Simulation summary

α-quartz silicon dioxide [P3221], iron atom occupying a silicon lattice site, in its lowest form at each charge | DD-r²SCAN (remark: the supercell may bias an open shell's anisotropy; not checked against measurements) | biaxial strain coefficient of the formation energy, (001) plane, tensile strain positive, charge state q = 0 -17 meV/% | strain derivative of the defect formation energy for uniaxial stress along [100] (tensile strain positive), charge state 0, minimum over defect orientations -15 meV/% | rate of change of the formation energy with uniaxial-stress tensile strain along [100], q = 0, highest value over orientations 8 meV/%